When Ga2SbAs in Pmn21 is calculated with PBE0, the calculated direct band gap is 1.389 eV. When GaAs0.5Sb0.5 (alloy, F-43m) is measured, the band gap is 0.81 eV.